First-principles data

| formula | space group | theory | hole mass (harmonic mean over directions) [m_e] | shear modulus (Hill average) [GPa] | Young's modulus (Hill average) [GPa] | highest zone-centre vibration of the computed cell [cm⁻¹] | energy of mixing from CdAsP and ZnAsP in the I212121 structure [meV/atom] | Poisson's ratio (Hill average) |
|---|---|---|---|---|---|---|---|---|
| Zn$_3$CdAs$_4$P$_4$ | P1, #1 | PBEsol | 0.211 | 31.82 | 80.20 | 376.4 | 5.389 | 0.260 |